DFT results

the reaction Al(CH3)3F* → Al(CH3)3* + F* on Al-terminated D023-ZrAl3(110) | rev-vdW-DF2 | length of the breaking Al-F bond in the transition state: 2.09 Å | magnitude of the TS imaginary frequency with the slab atoms held fixed: 43 cm-1 | transition-state net Bader charge of the adsorbate: -1.18 e | zero-point energy contribution to the forward activation barrier: -0.02 eV